Computed values

Q: What does HSE06 give for a Se-for-As substitution (site 2 of 5) in InAl5As5Sb (Pm, monoclinic) (1 out of 20)?
A: The substitution energy is 0.62 eV.

Q: What does PET-OMat-S (machine-learned potential) give for IrCo5 (P-62m, hexagonal)?
A: The average volume per atom is 11.5 Å3/atom.